Calculated properties

1. neutral complex [CrF(OH)<sub>2</sub>(H<sub>2</sub>O)<sub>3</sub>] in water, octahedral coordination, spin quartet: B3LYP-D4/C-PCM with 12 explicit outer waters mean bond length from Cr to F 1.919 Å, mean bond length from Cr to hydroxide 1.946 Å, mean bond length from Cr to water 2.062 Å, number of hydrogen bonds donated to the outer waters 7, number of hydrogen bonds accepted from the outer waters 6